Computed values

When the Ir2PdSi2(100) surface [#127] (7.0 Å thick) is calculated with DFT (r2SCAN), the workfunction is 5.03 eV.